DFT results

[r2SCAN+rVV10] C17H13IN2O2Pd (P-1): shortest H–O bond length = 1.00 Å, shortest H–C bond length = 1.08 Å, shortest C–O bond length = 1.24 Å, shortest N–C bond length = 1.34 Å, distance between nearest carbon atoms = 1.38 Å, shortest Pd–C bond length = 1.96 Å
[r2SCAN] Pd3Se (Immm): CIELAB lightness L* = 80, a* (CIELAB colour) = -1, colour coordinate b* = -1, chroma C* = 2
[r2SCAN] Pb3Ga3Ge2SbO14 (P321): mean Pb Bader volume = 21.7 Å3, mean Ga Bader volume = 8.2 Å3, mean Ge Bader volume = 8.1 Å3, mean Sb Bader volume = 8.8 Å3, mean O Bader volume = 14.5 Å3
[r2SCAN+rVV10] MgHgSe2 (P-4m2): mean net atomic charge of Mg from Bader analysis = 1.65 e, mean net atomic charge of Hg from Bader analysis = 0.44 e, mean net atomic charge of Se from Bader analysis = -1.04 e